DFT results

Compound, Case, Functional, Remark, Result
Li + Ba system (two neutral atoms in free space), "lowest electronic state found, relative to the separate atoms", scalar-relativistic MP2, not checked against measurements, pair potential V(r) at r = 0.1 Å 11101.1 eV; pair potential V(r) at r = 0.125 Å 7686.0 eV; pair potential V(r) at r = 0.15 Å 5626.4 eV; pair potential V(r) at r = 0.2 Å 3323.1 eV; pair potential V(r) at r = 0.25 Å 2096.5 eV; pair potential V(r) at r = 0.3 Å 1391.5 eV
Be + Si system (two neutral atoms in free space), "lowest electronic state found, relative to the separate atoms", scalar-relativistic MP2, not checked against measurements, pair potential V(r) at r = 1.2 Å 11.38 eV; pair potential V(r) at r = 1.3 Å 7.613 eV; pair potential V(r) at r = 1.4 Å 4.866 eV; pair potential V(r) at r = 1.5 Å 2.924 eV; pair potential V(r) at r = 1.6 Å 1.344 eV; pair potential V(r) at r = 1.8 Å -0.311 eV
Fe + Ta system (two neutral atoms in free space), "lowest electronic state found, relative to the separate atoms", scalar-relativistic PBE0, not checked against measurements, pair potential V(r) at r = 0.7 Å 672.9 eV; pair potential V(r) at r = 0.8 Å 370.2 eV; pair potential V(r) at r = 0.9 Å 209.0 eV
Nb + Ag system (two neutral atoms in free space), "lowest electronic state found, relative to the separate atoms", scalar-relativistic PBE0, not checked against measurements, pair potential V(r) at r = 0.3 Å 11299.2 eV; pair potential V(r) at r = 0.35 Å 7763.3 eV; pair potential V(r) at r = 0.4 Å 5379.4 eV; pair potential V(r) at r = 0.45 Å 3803.8 eV; pair potential V(r) at r = 0.5 Å 2781.8 eV; pair potential V(r) at r = 0.6 Å 1593.2 eV